| Compound | Symmetry | Case | Functional | Net spin moment of the cell [μB] | Largest spin moment on one atom [μB] |
|---|---|---|---|---|---|
| orthorhombic GeSe | - | point defect Nb_Ge, 6.25% Nb substitution | r2SCAN+rVV10 | 3 | 1.835 |
| tetragonal scheelite BiVO₄ | I4₁/a | point defect Te_V, on 1 of 4 sublattice sites | LMBJ | 1 | 0.237 |